Formula, Method, Distance to the closest Co atom at the transition state for the easiest surface hop [Å], "Transition-state height above the clean surface's topmost atom, for the lowest-barrier hop [Å]", Bader charge at the transition state of the lowest-barrier hop [e], Magnitude of the adatom's Hirshfeld spin moment at the transition state of the lowest-barrier hop [μB]
isolated nickel adatom on the (0001) surface of cobalt subjected to 3% tensile biaxial strain, RPBE, 2.27, 1.74, -0.09, 0.97